Computed values

crystal	symmetry	case	method	remark	formation energy [eV]
Ni3RuY4	P4/mmm	neutral ruthenium-on-nickel antisite defect (site 1 of 2), vs. pure elements, 32 atoms/cell	HSE06	doubtful: it includes the strain energy of another functional's geometry	-0.29